Calculated properties

[RPBE ΔSCF on r²SCAN+rVV10 geometries] bare Cu(100) surface, surface Cu atom (bonded to 8 Cu, and to 2 C of the adsorbate; 0.1 Å above the adsorbate-free surface's top heavy atom; one of 2 alike) beside intact adsorbed pyridine, at a coverage of 0.99/nm² (remark: its lab check passed, but had no case like this): Cu 2p3/2 core-level binding energy (CLBE, Fermi-level reference, aligned to one measured peak) = 932.83 eV, copper 2p3/2 core-electron binding energy shift (ΔCEBE) from the same level in the substrate = 0.02 eV